DFT results

- TaS<sub>2</sub> (Cm, No. 8): r²SCAN+D3(BJ) density of states within about 0.4 eV of the Fermi level 0.498 states/eV per atom
- ZrTaIr<sub>2</sub> (P4/mmm, No. 123): r2SCAN density of states within about 0.4 eV of the Fermi level 0.672 states/eV per atom
- Ba3Fe2InO9 (P-3m1): AM05 density of states within about 0.4 eV of the Fermi level 0.235 states/eV per atom, spin polarisation near the Fermi level 0.33 %, largest spin moment on one atom 2.774 μB
- Ti2RuAl3 (P63/mmc), neutral Al vacancy, 36-atom cell: HSE06 density of states within about 0.4 eV of the Fermi level 0.536 states/eV per atom
- Sb8Se3 (C2/m), S substituting for Se (3-fold site), 1 in 9: rVV10 density of states within about 0.4 eV of the Fermi level 0.181 states/eV per atom
- HfTa<sub>3</sub>V<sub>8</sub> (P3m1, No. 156), Bi-for-Ta substitution (next to 4 Ta and 12 V), 16.7% Bi: HISS density of states within about 0.4 eV of the Fermi level 0.637 states/eV per atom
- Mn<sub>2</sub>Co<sub>3</sub>Ni<sub>3</sub> (P4mm, No. 99), Cu-for-Co substitution (next to 4 Co, 4 Mn and 4 Ni), 16.7% Cu: HSE06 (remark: doubtful: the cell isn't fully relaxed) density of states within about 0.4 eV of the Fermi level 0.276 states/eV per atom, spin polarisation near the Fermi level -24.64 %, net spin moment of the cell 30.03 μB, largest spin moment on one atom 3.982 μB
- Cu<sub>3</sub>AsS<sub>4</sub> (P-43m, No. 215): mBEEF (remark: doubtful: the average over energy may be far from the value at the Fermi level itself, and can even change the other way) density of states within about 0.4 eV of the Fermi level 0.364 states/eV per atom